Computed values

MoS3 (molybdenum trisulfide) (No. 62), (001) plane strained biaxially by +2.4%
functional: B3LYP
calculated smallest direct gap: 2.409 eV

Ti2AuNiCu2In2 (P-4m2)
functional: r2SCAN
density: 9.508 g/cm³
mean distance to the nearest neighbour: 2.689 Å
lattice constant a: 4.365 Å
lattice constant c: 6.490 Å
mean distance from the Ti site to its 14 nearest neighbours: 2.900 Å

KRb3Li4Te4 (I4mm), -1.5% biaxial strain in the (001) plane
functional: HSE06
remark: doubtful
hole mass (harmonic mean over directions): 0.758 m_e

O4 Ti1 Zr1 (No. 12)
functional: PBEsol
onset of strong absorption (10 per μm): 3.456 eV
reflectance at 589 nm: 17.97 %
refractive index at 589 nm: 2.472
extinction coefficient at 589 nm: 0.000
refractive index at 193 nm: 2.002
extinction coefficient at 193 nm: 1.155
experiment: O4 Ti1 Zr1 (Pbcn): refractive index = 2.2 (film, at 500 nm)